Calculated properties

r²SCAN+rVV10 gives Sr3Nb2O8 (strontium niobium oxide) (R-3) a magnetic moment of 0.00 μ_B/atom.

DFT-LDA predicts that Co3AuSb12 (R-3) has a magnetic moment of 0.00 μ_B/atom.

r²SCAN+rVV10 gives orthorhombic perovskite LaGaO3 a magnetic moment of 0.00 μ_B/atom.

r2SCAN meta-GGA gives Ti6In2H (Fm-3m) a magnetic moment of 0.00 μ_B/atom.

r2SCAN meta-GGA predicts that Sc5Ag2Si8 (Imm2) has a magnetic moment of 0.00 μ_B/atom.

r2SCAN meta-GGA predicts that PtPb2 (I4/mcm) has a magnetic moment of 0.00 μ_B/atom.

r²SCAN+rVV10 gives FeCo6 intermetallic (R-3) a magnetic moment of 1.93 μ_B/atom.

HSE06+D3 gives Sc3Al5O12 (scandium aluminum oxide) (Ia-3d) a magnetic moment of 0.00 μ_B/atom.

r²SCAN+rVV10 predicts that cristobalite-like GeSe2 (I-42d) has a magnetic moment of 0.00 μ_B/atom.

r2SCAN meta-GGA predicts that Na2Pt4Sb3 (sodium platinum antimonide) (Cmce) has a magnetic moment of 0.00 μ_B/atom.

HSEsol predicts that InAl2N3 (indium aluminum nitride) (Cmc2_1) has a magnetic moment of 0.00 μ_B/atom.

r²SCAN+rVV10 gives MgHgTe2 (I-42d) a magnetic moment of 0.00 μ_B/atom.

r²SCAN+rVV10 predicts that KBa2Bi2O7 (potassium barium bismuth oxide) (I4mm) has a magnetic moment of 0.00 μ_B/atom.

HSE06+D3 gives CsSeH (R3m) a magnetic moment of 0.00 μ_B/atom.

HSE06 hybrid DFT predicts that Cd4Ta2O9 (P-3c1) has a magnetic moment of 0.00 μ_B/atom.

r2SCAN meta-GGA predicts that VIr5 intermetallic (Cmmm) has a magnetic moment of 0.00 μ_B/atom.

r²SCAN+rVV10 gives Bi3AlS6 (P21/m) a magnetic moment of 0.00 μ_B/atom.

r2SCAN meta-GGA gives La4Cu3O4S4 (I-42m) a magnetic moment of 0.00 μ_B/atom.

r2SCAN meta-GGA predicts that Zr2V3Ni (P63/mmc) has a magnetic moment of 0.00 μ_B/atom.

r2SCAN meta-GGA predicts that Sc3In intermetallic (Pm-3m) has a magnetic moment of 0.47 μ_B/atom. In experiments on Sc3In (P63/mmc), the saturation moment per atom is 0.05 μB.

r2SCAN meta-GGA gives YAgBi2 intermetallic (P4/nmm) a magnetic moment of 0.00 μ_B/atom.

r2SCAN meta-GGA gives WNiB2 (tungsten nickel boride) (Pnma) a magnetic moment of 0.00 μ_B/atom.

r2SCAN meta-GGA gives V2GeN (P6_3/mmc) a magnetic moment of 0.00 μ_B/atom.

PBE0 predicts that orthorhombic CaTiO3 (Pnma) has a magnetic moment of 0.00 μ_B/atom.